First-principles data

- hydroxylated monoclinic HfO2(001) surface bearing 7.6 bridging OH/nm², after 5.7 OH/nm² were substituted by F, cell area 1.05 nm²: r²SCAN+rVV10 pre-modification mean Bader charge of surface Hf that becomes bonded to 1 added F 2.70 e, mean net atomic charge (Bader) after modification, surface Hf with 1 added F neighbors 2.73 e, initial mean bond distance to back-bonded O neighbours, intact bonds, for surface Hf that takes up 1 added F 2.123 Å, average length of the unbroken Hf–O back bonds after surface modification, for surface Hf atoms with 1 added F attached 2.121 Å